DFT results

Mg4Mo2O9 (C2/c)
functional: derived from displacements and Berry phases for the dielectric response (r2SCAN)
mean polar phonon frequency: 178 cm⁻¹